| Formula | Symmetry | Functional | Remark | Bandgap calculated with spin–orbit coupling (SOC) [eV] |
|---|---|---|---|---|
| CdPtRh$_{2}$O$_{6}$ | No. 65 | DFT-r2SCAN | - | 0.00 |
| monoclinic UMn2Na3Te6 | C2/m | r²SCAN+rVV10 | - | 0.00 |
| HfSiAs | No. 129 | DFT-r2SCAN | - | 0.00 |
| V$_{2}$RhIr$_{9}$ | No. 123 | DFT-r2SCAN | - | 0.00 |
| TiTaN | No. 62 | DFT-HSE06 | - | 0.00 |
| Sc$_{5}$SbTe$_{5}$ | No. 12 | DFT-HSE06 | - | 0.00 |
| Hf$_{3}$Te$_{4}$ | No. 12 | DFT-HSE06 | - | 0.00 |
| MnAmI$_{6}$ | No. 12 | r²SCAN+U+rVV10 | - | 0.00 |
| CaTi$_{3}$Bi$_{4}$ | No. 69 | DFT-r2SCAN | - | 0.00 |
| ThNi$_{2}$ | No. 191 | DFT-r2SCAN | - | 0.00 |
| Sc$_{3}$Hf$_{4}$Zr$_{2}$ | No. 2 | DFT-r2SCAN | - | 0.00 |
| Sc$_{5}$Sb$_{3}$S | No. 193 | DFT-r2SCAN | - | 0.00 |
| TiAu$_{4}$Al | No. 12 | DFT-r2SCAN | - | 0.00 |
| SrPd$_{3}$Au$_{2}$ | No. 191 | DFT-r2SCAN | - | 0.00 |
| CaAu$_{3}$Si | No. 129 | DFT-r2SCAN | - | 0.00 |
| Ca$_{8}$Rh$_{2}$Ir | No. 8 | DFT-r2SCAN | - | 0.00 |
| NiPt$_{2}$Cu | No. 123 | DFT-r2SCAN | - | 0.00 |
| Fe$_{3}$AuO | No. 63 | DFT-r2SCAN | - | 0.00 |
| FePt5 | P4/mmm | DFT-r2SCAN | - | 0.00 |
| LiCeSbO | No. 129 | DFT-r2SCAN | - | 0.00 |
| Pt$_{3}$Bi$_{2}$Sb$_{2}$ | No. 14 | DFT-HSE06 | - | 0.00 |
| Ti$_{8}$GeBi$_{2}$ | No. 12 | DFT-r2SCAN | - | 0.00 |
| Tl$_{4}$NpF$_{10}$ | No. 12 | DFT-r2SCAN | - | 0.00 |
| Hf$_{2}$Fe$_{3}$Si$_{4}$ | No. 64 | DFT-r2SCAN | - | 0.00 |
| PtV$_{3}$O$_{9}$ | No. 15 | DFT-r2SCAN | - | 0.00 |
| Hf$_{4}$C$_{2}$BiAs | No. 187 | DFT-r2SCAN | - | 0.00 |
| ZrNbCu$_{2}$Sn$_{4}$ | No. 99 | DFT-r2SCAN | - | 0.00 |
| BaPd$_{2}$Bi$_{2}$ | No. 139 | DFT-HSE06 | - | 0.00 |
| KPa$_{2}$S$_{3}$ | No. 194 | DFT-r2SCAN | - | 0.00 |
| VRuIrPt | No. 47 | DFT-r2SCAN | - | 0.00 |
| Ti$_{6}$IrGa$_{5}$ | No. 71 | DFT-r2SCAN | - | 0.00 |
| Tl4Nd3DyS8 | R-3m | DFT-HSE06 | 4f levels left out | 2.05 |